| Formula | Space group | Method | Formation energy [eV atom⁻¹] |
|---|---|---|---|
| CdGaAsS | Pmm2 | r2SCAN | -0.51 |